{"compound": "Hf2TiSe6", "system": "freestanding sheet, +1% uniaxial strain in its plane, at right angles to a shortest lattice vector", "method": "PET-OMat-S (machine-learned potential)", "energy relative to the unstrained cell [meV/atom]": 0.721, "uniaxial stress, positive in tension [N/m]": 0.588}
{"compound": "h-MgO", "space_group": "P63/mmc", "system": "+2.25% uniaxial strain along [0001], other dimensions held", "method": "DFT-PBE", "energy relative to the unstrained cell [meV/atom]": 3.670, "uniaxial stress, positive in tension [GPa]": 4.715}
{"compound": "AlGaAs2", "space_group": "P-4m2, No. 115", "system": "+1.6% biaxial strain in the (001) plane, other dimensions held", "method": "GFN1-xTB (tight binding)", "energy relative to the unstrained cell [meV/atom]": 4.767, "mean in-plane stress, positive in tension [GPa]": 1.960}
{"compound": "GaAlAsSb", "space_group": "P3m1, No. 156", "system": "+1.6% biaxial strain in the (0001) plane", "method": "DFT-PBE", "energy relative to the unstrained cell [meV/atom]": 5.194, "mean in-plane stress, positive in tension [GPa]": 1.948}
{"compound": "Ba3HfTi2O9", "space_group": "Amm2, No. 38", "system": "+2% uniaxial strain along [001], other dimensions held", "method": "DFT-PBE", "energy relative to the unstrained cell [meV/atom]": 2.707, "uniaxial stress, positive in tension [GPa]": 3.365}
{"compound": "NaHZnP2O7", "space_group": "P-1, No. 2", "system": "-1.5% uniaxial strain along [100]", "method": "DFT-PBE", "energy relative to the unstrained cell [meV/atom]": 0.586, "uniaxial stress, positive in tension [GPa]": -0.982}
{"compound": "HfW2TiO8", "space_group": "Pm, No. 6", "system": "-1% uniaxial strain along [010]", "method": "PET-OMat-S (machine-learned potential)", "remark": "doubtful: it relaxed to a cell whose proportions differ from the given one's by over 8%", "energy relative to the unstrained cell [meV/atom]": 1.016, "uniaxial stress, positive in tension [GPa]": -2.690}
{"compound": "SrAuSi3", "space_group": "I4mm", "system": "+2.25% biaxial strain in the (001) plane", "method": "PBE+D4", "remark": "doubtful", "energy relative to the unstrained cell [meV/atom]": 9.061}
{"compound": "GaAlP2", "space_group": "P-4m2", "system": "+1.5% uniaxial strain along [001]", "method": "DFT-PBEsol", "energy relative to the unstrained cell [meV/atom]": 1.261, "uniaxial stress, positive in tension [GPa]": 1.397}
{"compound": "GaAlWO6", "space_group": "P-42_1m, No. 113", "system": "+1% biaxial strain in the (001) plane", "method": "DFT-PBE", "energy relative to the unstrained cell [meV/atom]": 1.897, "mean in-plane stress, positive in tension [GPa]": 3.513}
{"compound": "Y2Zr3Al3", "space_group": "Amm2, No. 38", "system": "+1% biaxial strain in the (010) plane", "method": "MACE-MPA-0 (machine-learned potential)", "remark": "doubtful: it relaxed to a cell whose proportions differ from the given one's by over 8%", "energy relative to the unstrained cell [meV/atom]": 0.401, "mean in-plane stress, positive in tension [GPa]": 0.295}
{"compound": "hexagonal zinc(II) selenide", "system": "+1.6% uniaxial strain along [0001]", "method": "MACE-MPA-0 (machine-learned potential)", "energy relative to the unstrained cell [meV/atom]": 1.785, "uniaxial stress, positive in tension [GPa]": 1.496}